{"formula": "AlN", "sg": "F-43m", "case": "+1.5% biaxial strain in the (001) plane", "xc": "HSE06+BSE", "n(589 nm) with excitonic effects": 2.294, "measured": "unstrained AlN (P63mc): refractive index 2.2"}
{"formula": "tetragonal ScZrIn", "sg": "I4mm", "xc": "DFT-PBEsol", "lowest optical-branch frequency at the BZ center (negative for an imaginary mode) [cm^-1]": 130.4, "phonon-limited basal-plane resistivity at 300 K [μΩ cm]": 21.82, "phonon-limited electrical resistivity ρc at 300 K [μΩ cm]": 60.97, "electron-phonon coupling parameter": 0.308, "electron mean free path (EMFP) at 300 K [nm]": 5.910}
{"formula": "tetragonal lead titanate", "case": "+3.6% shear, axes [100] and [001]", "xc": "DFT-r2SCAN", "calculated bandgap [eV]": 2.14}
{"formula": "rhombohedral ordered Cd0.5Zn0.5S0.75Te0.25", "sg": "R3m", "case": "-1% isotropic strain within the (0001) plane", "xc": "SG4", "mean atomic volume [Å^3/atom]": 23.6}
{"formula": "Ag2Sc2S3Se", "sg": "C2", "case": "-1% biaxial strain in the (001) plane", "xc": "PET-OMAD-S (machine-learned potential)", "mean atomic volume [Å^3/atom]": 23.9}
{"formula": "tetragonal NaGaSiO4", "sg": "I-4", "xc": "revTPSS", "electron band mass [m_e]": 0.46}
{"formula": "orthorhombic YCuSe2", "sg": "Pnma", "xc": "PET-OMat-S (machine-learned potential)", "K0 [GPa]": 55}
{"formula": "trigonal Ta4NbVC3", "sg": "P3m1", "xc": "DFT-r2SCAN", "resistivity ρ at 300 K [μΩ cm]": 23.5}
{"formula": "tetragonal AuCu2VSe4", "sg": "P-42m", "case": "cell parameters taken from AgCu2VSe4", "xc": "r²SCANh", "calculated minimum direct energy gap [eV]": 1.738}
{"formula": "Sc2SbAs", "sg": "R-3m", "xc": "optB88-vdW", "formation enthalpy [eV atom⁻¹]": -1.24}
{"formula": "tetragonal SrPbN2", "sg": "I-42d", "xc": "GW (G₀W₀@HSE06)", "calculated minimum direct energy gap [eV]": 1.331}
{"formula": "orthorhombic YMoN3", "sg": "Pmc2_1", "xc": "PET-OMat-S+D3(BJ) (machine-learned potential)", "K0 [GPa]": 144}
{"formula": "monoclinic ordered Hf0.5Zr0.25Ti0.25Se2", "sg": "C2/m", "xc": "DFT-HSE06", "remark": "doubtful", "electron band mass [m_e]": 0.48}
{"formula": "orthorhombic V4NiPd", "sg": "Cmmm", "case": "(001) biaxial strain, ε∥ = +3%, ε⊥ = 0", "xc": "DFT-PBEsol", "remark": "without LO-TO splitting", "top zone-centre optical mode [cm^-1]": 270}
{"formula": "anti-CdCl2-type diyttrium carbide", "case": "-0.8% isotropic strain within the (0001) plane", "xc": "DFT (LDA)", "remark": "without LO-TO splitting", "top zone-centre optical mode [cm^-1]": 415}
{"formula": "rhombohedral Sr2AuAs", "sg": "R3m", "xc": "PBEsol on HSE06 bands + SOC", "300 K electron mobility averaged over x, y and z [cm²/Vs]": 98.70, "μn (⊥ c, T = 300 K) [cm²/Vs]": 109.7, "electron mobility (∥ c, 300 K) [cm²/Vs]": 76.75}
{"formula": "trigonal HfSi5C4Ge2", "sg": "P3m1", "xc": "DFT-HSE06", "calculated bandgap [eV]": 0.00}
{"formula": "tetragonal Cu2CdCl4", "sg": "P-42m", "xc": "r²SCAN+D3(BJ)", "formation enthalpy [eV atom⁻¹]": -0.87}
{"formula": "rhombohedral ordered Cd0.5Hg0.5Se", "sg": "R3m", "xc": "SCAN", "mean atomic volume [Å^3/atom]": 28.9}
{"formula": "W2SeS2Te", "sg": "Cm", "case": "-1% uniaxial strain along [001]", "xc": "BEEF-vdW", "calculated minimum direct energy gap [eV]": 0.702}
{"formula": "rhombohedral ordered AlAs0.6Sb0.4", "sg": "R3m", "xc": "PET-OMAD-S (machine-learned potential)", "C44 [GPa]": 29.68, "isotropic Poisson ratio (VRH)": 0.269, "empirical-model Hv [GPa]": 4.838, "longitudinal wave speed cL in a polycrystal [km s⁻¹]": 5.062, "polycrystalline transverse sound velocity [km s⁻¹]": 2.844, "θD^el [K]": 321.0}
{"formula": "tetragonal BaMgIn3", "sg": "I-4m2", "xc": "DFT-r2SCAN", "formation enthalpy [eV atom⁻¹]": -0.50}
{"formula": "BiMoN3", "sg": "Cmcm", "xc": "DFT-PBEsol", "remark": "doubtful: the gap is so narrow that the bands may be crossed or inverted", "calculated bandgap [eV]": 0.09}
{"formula": "tetragonal BeCdGe2As4", "sg": "I-4", "xc": "DFT-PBEsol", "mh* (harmonic average over directions) [m_e]": 0.083, "Hill-averaged shear modulus GH [GPa]": 38.41, "isotropic Young's modulus in the Voigt–Reuss–Hill (VRH) scheme [GPa]": 96.80, "C11 [GPa]": 102.1, "C12 [GPa]": 49.46}